Calculated properties

[HSE] Bi2HgSe2Cl4 (P21/c): theoretical bandgap = 2.99 eV
[HSE] barium titanate (BaTiO3) (#217): theoretical bandgap = 3.67 eV [measured: BaTiO3 (P4mm): band gap 3.3 eV (n-type)]
[r²SCAN] Li2NiH4 (P4/mmm): theoretical bandgap = 0.00 eV
[r2SCAN+U] lithium chromate(V) (Li3CrO4) (#13): theoretical bandgap = 0.23 eV
[G0W0 with spin-orbit coupling] CaHSeI (#156): theoretical bandgap = 5.72 eV
[HSE] SnN2H2 (#122): theoretical bandgap = 3.02 eV
[BEEF-vdW] Lu2ScOsC4 (#71): theoretical bandgap = 0.00 eV
[HSE] delta-aluminum oxyhydroxide (#31): theoretical bandgap = 7.95 eV
[r²SCAN] Cs7AuC58 (P2/m): theoretical bandgap = 0.00 eV
[HSE] RbTl2BSe3 (#4): theoretical bandgap = 2.42 eV
[HSE] NaNi2S3 (#166): theoretical bandgap = 1.38 eV
[HSE] NiCr2Se2S2 (C2/m): theoretical bandgap = 1.38 eV
[r²SCAN] Re2Pt (Cmcm): theoretical bandgap = 0.00 eV
[HSE] CaAs2O6 (P-31m): theoretical bandgap = 5.71 eV
[GW (G₀W₀@r2SCAN)] α-tin monosulfide: theoretical bandgap = 1.29 eV [measured: band gap 1.1 eV]
[HSE] Cs4Pb4Cl3F9 (#99): theoretical bandgap = 4.32 eV